1. chalcopyrite silver aluminum sulfide in I-42d, tetragonal, (001) plane strained biaxially by +1.2%: DFT (r2SCAN) a-axis lattice constant 5.792 Å, c 10.15 Å, calculated density 3.880 g/cc, mean nearest-neighbour (NN) spacing 2.339 Å, minimum distance from Ag to its nearest neighbors 2.578 Å, maximum first-shell bond length around silver 2.578 Å [measured: unstrained AgAlS2 (chalcopyrite, I-42d): a = 5.695, c = 10.26 Å, density 3.94 g/cm³]
2. ordered Sn0.5Ge0.25Si0.25 in R3m, rhombohedral: DFT (r2SCAN) a-axis lattice constant 4.292 Å, c 21.02 Å, calculated density 5.024 g/cc, mean nearest-neighbour (NN) spacing 2.617 Å, minimum distance from Si to its nearest neighbors 2.606 Å, maximum first-shell bond length around silicon 2.619 Å